1. ferroelectric Pca21-phase HfO2 with uncompensated V_O (6.25% of O sites), zero stress, Hf32O60 supercell, single domain, axis 1 ∥ long axis, axis 3 ∥ P (fluorite reference): r2SCAN (remark: not checked against measurements) elastic constant C11 378 GPa, elastic constant C22 385 GPa, elastic constant C33 345 GPa, elastic constant C23 116 GPa, elastic constant C13 104 GPa, elastic constant C12 141 GPa
2. wurtzite-type GaN with yttrium substituted on 50% of the cation sites, stress-free, Ga24Y24N48 SQS supercell, one configuration, monodomain: PBEsol (remark: not checked against measurements) elastic constant C11 181 GPa, elastic constant C12 119 GPa, elastic constant C13 111 GPa, elastic constant C33 154 GPa, elastic constant C44 63 GPa
3. wurtzite-type GaN with lanthanum substituted on 8.33% of the cation sites, (0001) film, -2% biaxial strain, one Ga44La4N48 SQS, single-domain: PBEsol (remark: not checked against measurements) elastic constant C11 310 GPa, elastic constant C12 149 GPa, elastic constant C13 111 GPa, elastic constant C33 343 GPa, elastic constant C44 70 GPa
4. polar orthorhombic (Pca21) Hf0.5Zr0.5O2, (101) film at +2% biaxial strain, one quasi-random Hf16Zr16O64 cell, single domain, axis 1 the long one and 3 along the polarization as counted from fluorite: r2SCAN+rVV10 (remark: not checked against measurements) elastic constant C11 328 GPa, elastic constant C22 399 GPa, elastic constant C33 383 GPa, elastic constant C23 119 GPa, elastic constant C13 90 GPa, elastic constant C12 110 GPa
5. Pca2₁ ZrO2 with 12.5% La on cation sites and compensating vacancies on 3.12% of O sites, dopants filling adjacent cation planes perpendicular to the b axis in turn, zero stress, Zr28La4O62 supercell, single domain, axis 1 ∥ long axis, axis 3 ∥ P (fluorite reference): LDA (remark: not checked against measurements; linear only in small strains) elastic constant C11 309 GPa, elastic constant C22 362 GPa, elastic constant C33 357 GPa, elastic constant C23 140 GPa, elastic constant C13 112 GPa, elastic constant C12 151 GPa
6. polar orthorhombic (Pca21) HfO2 with Ba on 3.12% of the cation sites and Nb on 6.25% of the cation sites, stress-free, one quasi-random Hf29Nb2BaO64 cell, single domain, axis 1 the long one and 3 along the polarization as counted from fluorite: r2SCAN (remark: not checked against measurements) elastic constant C11 339 GPa, elastic constant C22 388 GPa, elastic constant C33 373 GPa, elastic constant C23 128 GPa, elastic constant C13 97 GPa, elastic constant C12 133 GPa
7. polar orthorhombic (Pca21) Hf0.5Zr0.5O2 with Y on 6.25% of the cation sites and F on 3.12% of the anion sites, zero stress, single Hf15Zr15Y2O62F2 SQS, single domain, axis 1 ∥ long axis, axis 3 ∥ P (fluorite reference): r2SCAN+rVV10 (remark: not checked against measurements) elastic constant C11 380 GPa, elastic constant C22 391 GPa, elastic constant C33 380 GPa, elastic constant C23 129 GPa, elastic constant C13 114 GPa, elastic constant C12 149 GPa
8. Hf0.5Zr0.5O2 in the polar orthorhombic Pca2_1 structure with Y replacing 6.25% and Ga replacing 6.25% of the cations, charge-balanced by vacancies on 3.12% of the O sites, zero stress, single Hf14Zr14Y2Ga2O62 SQS, single domain, axis 1 ∥ long axis, axis 3 ∥ P (fluorite reference): r2SCAN+rVV10 (remark: not checked against measurements) elastic constant C11 343 GPa, elastic constant C22 357 GPa, elastic constant C33 379 GPa, elastic constant C23 129 GPa, elastic constant C13 109 GPa, elastic constant C12 139 GPa
9. orthorhombic Pca2₁ HfO2, (011) film, equibiaxial strain +3%, single domain, long axis labelled 1, polarization axis labelled 3 with its sense taken from the fluorite parent: LDA (remark: not checked against measurements) elastic constant C11 279 GPa, elastic constant C22 368 GPa, elastic constant C33 368 GPa, elastic constant C23 112 GPa, elastic constant C13 72 GPa, elastic constant C12 102 GPa
10. Zn-doped wurtzite GaN with 18.8% cation substitution and compensating N vacancies on 6.25% of N sites, stress-free, Ga39Zn9N45 SQS supercell, one configuration, monodomain: r2SCAN+rVV10 (remark: not checked against measurements) elastic constant C11 290 GPa, elastic constant C12 117 GPa, elastic constant C13 91 GPa, elastic constant C33 315 GPa, elastic constant C44 73 GPa
11. wurtzite-type GaN with lutetium substituted on 33.3% of the cation sites, (0001) film, 0% biaxial strain, one Ga32Lu16N48 SQS, single-domain: r2SCAN+rVV10 (remark: not checked against measurements) elastic constant C11 261 GPa, elastic constant C12 134 GPa, elastic constant C13 122 GPa, elastic constant C33 225 GPa, elastic constant C44 70 GPa
12. wurtzite GaN with Gd on 33.3% of the cation sites, (0001) film at -2% biaxial strain, one quasi-random Ga32Gd16N48 cell, single domain: LDA (remark: not checked against measurements) elastic constant C11 226 GPa, elastic constant C12 127 GPa, elastic constant C13 128 GPa, elastic constant C33 255 GPa, elastic constant C44 43 GPa
13. polar Pca2₁ phase of HfO2 with 6.25 cat.% Nd and compensating vacancies on 1.56% of O sites, Hf30Nd2O63 SQS (one configuration), (111) film, in-plane strain -2% biaxial, single domain, long axis labelled 1, polarization axis labelled 3 with its sense taken from the fluorite parent: LDA (remark: not checked against measurements) elastic constant C11 429 GPa, elastic constant C22 409 GPa, elastic constant C33 398 GPa, elastic constant C23 146 GPa, elastic constant C13 152 GPa, elastic constant C12 185 GPa
14. Zn-Hf co-doped wurtzite AlN with 4.17% Zn and 4.17% Hf on the cation sites, stress-free, Al44Zn2Hf2N48 SQS supercell, one configuration, monodomain: PBEsol (remark: not checked against measurements) elastic constant C11 357 GPa, elastic constant C12 137 GPa, elastic constant C13 113 GPa, elastic constant C33 325 GPa, elastic constant C44 104 GPa
15. polar orthorhombic (Pca21) ZrO2 with In on 6.25% of the cation sites and Nb on 6.25% of the cation sites, stress-free, one quasi-random Zr28In2Nb2O64 cell, single domain, axis 1 the long one and 3 along the polarization as counted from fluorite: LDA (remark: not checked against measurements) elastic constant C11 382 GPa, elastic constant C22 384 GPa, elastic constant C33 365 GPa, elastic constant C23 132 GPa, elastic constant C13 121 GPa, elastic constant C12 159 GPa
16. Li-B co-doped wurtzite ZnO with 8.33% Li and 8.33% B on the cation sites, stress-free, Zn40Li4B4O48 SQS supercell, one configuration, monodomain: r2SCAN+rVV10 (remark: not checked against measurements) elastic constant C11 169 GPa, elastic constant C12 97 GPa, elastic constant C13 89 GPa, elastic constant C33 190 GPa, elastic constant C44 36 GPa